First-principles data

- strontium chloride SrCl4 [P-1, triclinic], (100) slab, 20.3 Å thick film: PBEsol+D3(BJ) IP 7.25 eV
- SnAu, (110) film, about 15 Å thick: r²SCAN electronic DOS in a window of about ±0.2 eV centered on the Fermi energy 0.427 states/eV per atom
- intermetallic Hf4CuZn3 [P4/mmm, tetragonal], neutral copper-on-hafnium antisite (14-fold site), 32-atom cell, chemical potentials of the pure elements: MACE-MPA-0 (machine-learned potential) defect formation enthalpy ΔH_f 0.35 eV
- intermetallic Mg2CuGa8 [Cmmm, orthorhombic], tin substitutional on gallium (site 2 of 3), 1-in-24 replacement: HSE06 substitution energy 0.28 eV
- pseudobrookite-type Sc2TiO5 (001), 5.0 Å thick film: HSE06 specific surface energy 1.47 J/m^2
- cadmium hexafluorozirconate (001) [Fm-3m, cubic], 16.9 Å thick film: HSE06 ⟨d_NN⟩ 2.028 Å, distance between the top and bottom atomic planes of the slab 16.83 Å, shortest interatomic distance 1.901 Å
- chalcopyrite silver aluminum selenide [I-42d, tetragonal], phosphorus substitutional on selenium, 1-in-16 replacement: HSE06 cell parameter a 5.991 Å, lattice parameter c 10.96 Å, ⟨d_NN⟩ (dopant site, 4-fold coordination) 2.399 Å, change in average atomic volume -0.874 %
- Li2BaSiSSe3 [Cm, monoclinic], bromine substitutional on selenium (site 1 of 2), 1-in-12 replacement: revTPSS M_tot per cell 1 Bohr magnetons, max. atomic spin moment m_s 0.263 Bohr magnetons
- barium scandium copper telluride BaScCuTe3 [Cmcm, orthorhombic], neutral scandium self-interstitial, 36-atom cell, chemical potentials of the pure elements: MACE-MPA-0+D3(BJ) (machine-learned potential) defect formation enthalpy ΔH_f 1.39 eV
- Zn8SSe7 [R3m]: HISS theoretical largest energy gap near the Fermi level 2.885 eV, theoretical highest occupied to lowest unoccupied eigenvalue gap 2.885 eV
- Ba2Mg6In [C2/m], (100) surface, 15.9 Å film: r²SCAN ⟨d_NN⟩ 3.106 Å, distance between the top and bottom atomic planes of the slab 14.30 Å, shortest interatomic distance 2.869 Å
- intermetallic NbAu2 [I4/mmm, tetragonal]: PBEsol ΔH_f -0.17 eV per atom
- Rb2NbSeCl5 [I4mm]: vdW-DF-C09 theoretical largest energy gap near the Fermi level 1.443 eV, theoretical highest occupied to lowest unoccupied eigenvalue gap 1.443 eV
- lead tin telluride Pb4SnTe5 [Immm, orthorhombic]: HSE06 theoretical direct band gap 0.897 eV; vs lab value: Pb0.8Sn0.2Te (alloy, Fm-3m): band gap = 0.21 eV (300 K, p-type, electrolyte contact, near-surface region, capacitance-voltage extrapolation)
- In2GaAsSb2 [I-4m2, tetragonal]: r2SCAN0 theoretical largest energy gap near the Fermi level 1.056 eV, theoretical highest occupied to lowest unoccupied eigenvalue gap 1.056 eV
- Ta4B7P [Cmmm], close pair: PBEsol (remark: doubtful) energy of the pair relative to the two isolated defects -0.214 eV